DFT results

Compound	Functional	Direction-averaged hole mass from HSE06 [m_e]
chalcopyrite AgGaTe₂	HSE06 with spin-orbit coupling where it matters, averaged at 300 K, over all directions	0.37